Computed values

[DFT-r2SCAN] Si [Fd-3m], interstitial Hf at the 90° Shockley partial, Burgers vector 1/6⟨112⟩, line along ⟨110⟩, glide plane (111), core structure: glide set, with the double-period reconstruction, one defect per 15.4 Å of line (remark: not checked against measurements; an electronic state is unsure): transition level above the bulk valence band (+1/0, at the core) = 0.38 eV, transition level above the bulk valence band (+1/0, in the bulk) = 0.63 eV, transition level above the bulk valence band (0/-1, in the bulk) = 0.72 eV
[DFT-r2SCAN] As1 Ga1 [F-43m, no. 216], interstitial Cu at the Ga core of the vacancy-type Frank partial dislocation, Burgers vector 1/3⟨111⟩, line along ⟨110⟩, fault plane (111), lowest core structure found, one defect per 16.0 Å of line (remark: not checked against measurements; includes the potential of a charged line, which depends on the cell): transition level above the bulk valence band (+1/-1, at the core) = 0.62 eV
[DFT-r2SCAN] C1 Si1 [P6_3mc, no. 186], oxygen on the carbon sublattice at the C core of a vacancy-type Frank partial, 4H polytype, Burgers vector 1/4[0001], line along ⟨11-20⟩, fault plane (0001), lowest core structure found, one defect per 12.3 Å of line (remark: not checked against measurements): transition level above the bulk valence band (+1/0, at the core) = 1.22 eV, transition level above the bulk valence band (+2/+1, in the bulk) = 1.70 eV, transition level above the bulk valence band (+1/0, in the bulk) = 1.97 eV
[HSE06 on r2SCAN geometries] In1 P1 [F-43m, no. 216], Be-on-In substitution at the P-core perfect 60° dislocation, Burgers vector 1/2⟨110⟩, line along ⟨110⟩, glide plane (111), core structure: glide set, with a 5/7 ring and a single period, one defect per 16.7 Å of line (remark: not checked against measurements; includes the potential of a charged line, which depends on the cell): transition level above the bulk valence band (+1/-1, at the core) = 1.07 eV
[DFT-r2SCAN] Ge [Fd-3m, no. 227], interstitial iron atom at a 30° Shockley partial dislocation, Burgers vector 1/6⟨112⟩, line along ⟨110⟩, glide plane (111), core structure: glide set, with its core atoms paired along the line, one defect per 16.1 Å of line (remark: not checked against measurements): transition level above the bulk valence band (+1/0, in the bulk) = 0.33 eV